Simulation summary

Task: estimate the ωB97M-V/SMD//B3LYP-D4 with no outer waters result for aqueous [Ga(C2O4)3]³⁻ (octahedral, singlet, ligand bound by 6 carboxyl O; ligand, in any protonation state: oxalate).
Answer: Wiberg bond index between Ga and the carboxyl O of the ligand 0.40